r²SCAN predicts that double perovskite Ba2MoNiO6 (remark: not the ground state) has a wavenumber of the lowest-lying optical phonon at the Brillouin zone centre (negative if imaginary) of 124.8 cm^-1.
PBEsol predicts that HfTaNb2C4 (hafnium tantalum niobium carbide) (space group P-6m2) (-2.25% uniaxial deformation along [0001], cell otherwise fixed) has an electronic density of states near the Fermi level (within about 0.2 eV) of 0.313 states/eV per atom.
LDA gives NiSi (nickel silicide) (space group Pmmn) an electronic density of states near the Fermi level (within about 0.2 eV) of 0.287 states/eV per atom and a mean carrier speed at the Fermi energy of 5.789 10⁵ m/s.
PET-OMAD-S (machine-learned potential) gives YGa2Al3N6 (yttrium gallium aluminum nitride) (space group P3m1) (+3% (11-20) biaxial strain) a V/N of 12 Å3/atom.